Cu2SBr2 [Pmmm] | PBEsol+D3 | density of states N(E) averaged over approximately E$_F$ ± 0.2 eV: 0.917 states/eV per atom
cubic Pb$_3$Sr [Pm$\bar{3}$m], +3% biaxial strain in the (111) plane | SCAN | density of states N(E) averaged over approximately E$_F$ ± 0.2 eV: 0.338 states/eV per atom | strain energy: 12.59 meV atom⁻¹ | average in-plane stress (tensile positive): 1.959 GPa
fluorite-type AuGa$_2$ | WC | density of states N(E) averaged over approximately E$_F$ ± 0.2 eV: 0.327 states/eV per atom | mean Fermi velocity ⟨v$_F$⟩: 11.23 10⁵ m/s
cubic GaOs$_3$ [Fm$\bar{3}$m] | PBEsol | density of states N(E) averaged over approximately E$_F$ ± 0.2 eV: 1.020 states/eV per atom | mean Fermi velocity ⟨v$_F$⟩: 2.859 10⁵ m/s
orthorhombic O$_4$TiW [Cmmm], +2% biaxial strain in the (010) plane | PBEsol | density of states N(E) averaged over approximately E$_F$ ± 0.2 eV: 0.642 states/eV per atom | strain energy: 15.73 meV atom⁻¹ | average in-plane stress (tensile positive): 11.52 GPa
orthorhombic AsB$_2$In$_2$P$_3$ [Pmm2] | WC | density of states N(E) averaged over approximately E$_F$ ± 0.2 eV: 0.068 states/eV per atom
orthorhombic CdSiTi$_2$ [Pmmm] | r²SCAN | density of states N(E) averaged over approximately E$_F$ ± 0.2 eV: 0.792 states/eV per atom | mean Fermi velocity ⟨v$_F$⟩: 2.582 10⁵ m/s
tetragonal GeMoSi [I4mm], +0.75% biaxial strain in the (001) plane | LDA (remark: doubtful) | density of states N(E) averaged over approximately E$_F$ ± 0.2 eV: 0.125 states/eV per atom
alpha-Ti [P6$_3$/mmc], at 8 GPa | r²SCAN | density of states N(E) averaged over approximately E$_F$ ± 0.2 eV: 0.846 states/eV per atom | mean Fermi velocity ⟨v$_F$⟩: 3.311 10⁵ m/s
monoclinic CoFe$_4$Mn$_3$ [C2/m] | PBEsol | density of states N(E) averaged over approximately E$_F$ ± 0.2 eV: 1.008 states/eV per atom | spin polarization ratio near the Fermi energy: 47.17 % | max. atomic spin moment m$_s$: 2.328 Bohr magnetons
tetragonal ordered Hf$_{0.5}$Zr$_{0.5}$B [P4/mmm], on the lattice of HfZrC2 | LDA | density of states N(E) averaged over approximately E$_F$ ± 0.2 eV: 0.508 states/eV per atom | mean Fermi velocity ⟨v$_F$⟩: 6.949 10⁵ m/s
CoNiSi4 [R-3m] | PW91 | density of states N(E) averaged over approximately E$_F$ ± 0.2 eV: 0.182 states/eV per atom
gray antimony (Sb), at 4 GPa | LDA+SOC (remark: doubtful) | density of states N(E) averaged over approximately E$_F$ ± 0.2 eV: 0.136 states/eV per atom
orthorhombic CoW [Pmma] | revPBE | density of states N(E) averaged over approximately E$_F$ ± 0.2 eV: 0.844 states/eV per atom | mean Fermi velocity ⟨v$_F$⟩: 3.787 10⁵ m/s
hexagonal MnNiP [P$\bar{6}$2m] | PBEsol | density of states N(E) averaged over approximately E$_F$ ± 0.2 eV: 0.612 states/eV per atom | spin polarization ratio near the Fermi energy: -64.49 % | max. atomic spin moment m$_s$: 2.263 Bohr magnetons
TiVSiGe [Pmm2] | PBEsol | density of states N(E) averaged over approximately E$_F$ ± 0.2 eV: 0.600 states/eV per atom
monoclinic AlCo$_2$CuO$_4$ [C2/m], -0.75% biaxial strain in the (001) plane | PBE | density of states N(E) averaged over approximately E$_F$ ± 0.2 eV: 0.343 states/eV per atom | strain energy: 1.198 meV atom⁻¹ | average in-plane stress (tensile positive): -2.495 GPa
tetragonal Al$_2$CoW [P4/mmm] | PBEsol | density of states N(E) averaged over approximately E$_F$ ± 0.2 eV: 0.526 states/eV per atom | mean Fermi velocity ⟨v$_F$⟩: 4.202 10⁵ m/s
tetragonal ordered Ta$_{0.5}$Nb$_{0.5}$Co$_3$ [P4/mmm], at 12 GPa | r²SCAN | density of states N(E) averaged over approximately E$_F$ ± 0.2 eV: 0.814 states/eV per atom
hexagonal Bi$_2$I$_2$SbTa [P$\bar{6}$m2] | PBE+D3(BJ) | density of states N(E) averaged over approximately E$_F$ ± 0.2 eV: 0.666 states/eV per atom
hexagonal ordered Sn$_{0.25}$Ge$_{0.75}$ [P6$_3$mc], -1.5% uniaxial strain along [0001] | SCAN | density of states N(E) averaged over approximately E$_F$ ± 0.2 eV: 0.041 states/eV per atom
orthorhombic Al$_4$Co$_2$MoTi [Pmm2] | PBE | density of states N(E) averaged over approximately E$_F$ ± 0.2 eV: 0.863 states/eV per atom | spin polarization ratio near the Fermi energy: -15.52 % | max. atomic spin moment m$_s$: 1.126 Bohr magnetons
Hf5Te4 [I4/m], on the lattice of Ti5Te4 | r²SCAN | density of states N(E) averaged over approximately E$_F$ ± 0.2 eV: 0.447 states/eV per atom
orthorhombic PdPtSi$_2$ [Pmn2$_1$] | PBE | density of states N(E) averaged over approximately E$_F$ ± 0.2 eV: 0.260 states/eV per atom